Within r2SCAN, Ba2FeTaO6 (space group P4/mmm) is found to have a N(E) within ~0.2 eV of E_F of 0.139 states/eV per atom, a spin polarisation near the Fermi level of -66.27 % and a largest atomic spin magnetic moment of 3.982 μ_B. MgTiCl3 (space group Cmcm) was studied in PBE, where its net magnetic moment μ equals 0.6 μ_B/atom. Within LDA, ordered Ta0.75Nb0.25C (space group C2/m) (+1% uniaxial deformation along [001]) is found to have a N(E) within ~0.2 eV of E_F of 0.341 states/eV per atom. Within PBE, HfZr2NbO8 (space group Pmm2) (+1.6% strain along the [001] axis, no transverse cell relaxation) is found to have an average distance from each atom to its closest neighbor of 2.060 angstrom, a shortest Hf–neighbor distance in the first coordination shell of 2.061 angstrom and a longest Hf bond length in the first coordination shell of 2.064 angstrom.